Calculated properties

At the DFT (PBE) level, Zr2Ti4NbN7 (R-3m) (+0.5% biaxial strain in the (0001) plane) shows a density of states within about 0.4 eV of the Fermi level of 0.412 states/eV per atom, an energy relative to the unstrained cell of 0.700 meV/atom and a mean in-plane stress, positive in tension of 2.272 GPa.
According to LAK, Si3Sb4 (P63) has a density of states within about 0.4 eV of the Fermi level of 0.142 states/eV per atom.
According to DFT (PBE), GeSi6C6Sn (R3m) ([11-20] axis strained uniaxially by +1%) has a density of states within about 0.4 eV of the Fermi level of 0.122 states/eV per atom, an energy relative to the unstrained cell of 0.909 meV/atom and a uniaxial stress, positive in tension of 2.387 GPa.
At the DFT-LDA level, Ni8As6BiSb (Fmm2) ([001] axis strained uniaxially by -1.5%) shows a density of states within about 0.4 eV of the Fermi level of 0.616 states/eV per atom.
According to PW91, Co2Ge (Pnma) has a density of states within about 0.4 eV of the Fermi level of 1.014 states/eV per atom, a spin polarisation near the Fermi level of -36.85 % and a largest spin moment on one atom of 0.828 μB.
At the PBE+D3(BJ) level, AuCuSn2 (R-3) (+2% biaxial strain in the (0001) plane) shows a density of states within about 0.4 eV of the Fermi level of 0.334 states/eV per atom.
At the RPBE level, Al4HfC4 (P-3m1) shows a density of states within about 0.4 eV of the Fermi level of 0.111 states/eV per atom.
According to LAK, Mo3Nb3Al2C4 (P-3m1) has a density of states within about 0.4 eV of the Fermi level of 0.488 states/eV per atom.
According to r2SCAN meta-GGA, TaNb3O8 (Cmmm) (-1% uniaxial strain along [001]) has a density of states within about 0.4 eV of the Fermi level of 0.331 states/eV per atom, an energy relative to the unstrained cell of 0.676 meV/atom and a uniaxial stress, positive in tension of -1.765 GPa.
At the PBE+D3(BJ) level, VSn3S6Se2 (P2/m) (+0.8% isotropic strain within the (001) plane) shows a density of states within about 0.4 eV of the Fermi level of 0.366 states/eV per atom, a spin polarisation near the Fermi level of 48.66 %, a largest spin moment on one atom of 0.843 μB, an energy relative to the unstrained cell of 1.154 meV/atom and a mean in-plane stress, positive in tension of 0.956 GPa.
At the DFT (PBE) level, Ti3Mo3Si5 (Cm) shows a density of states within about 0.4 eV of the Fermi level of 0.656 states/eV per atom.
According to DFT (PBE), HfNb3O8 (Immm) (+3.6% (010) biaxial strain, out-of-plane dimension fixed) has a density of states within about 0.4 eV of the Fermi level of 0.605 states/eV per atom, an energy relative to the unstrained cell of 50.01 meV/atom and a mean in-plane stress, positive in tension of 17.03 GPa.
At the SCAN level, ordered PtGe0.25Si0.75 (P21) shows a density of states within about 0.4 eV of the Fermi level of 0.256 states/eV per atom.
According to r2SCAN+rVV10, Hf2NbN3 (I4/mmm) (remark: doubtful) has a density of states within about 0.4 eV of the Fermi level of 0.348 states/eV per atom.
According to r2SCAN meta-GGA, Nb4AlC3 (P63/mmc) (-1.5% biaxial strain in the (11-20) plane) has a density of states within about 0.4 eV of the Fermi level of 0.286 states/eV per atom, an energy relative to the unstrained cell of 8.747 meV/atom and a mean in-plane stress, positive in tension of -7.169 GPa.
According to DFT (PBE), ZrTa3Si2 (Pmc21) (+3% (001) biaxial strain, out-of-plane dimension fixed) has a density of states within about 0.4 eV of the Fermi level of 0.620 states/eV per atom, an energy relative to the unstrained cell of 38.48 meV/atom and a mean in-plane stress, positive in tension of 11.32 GPa.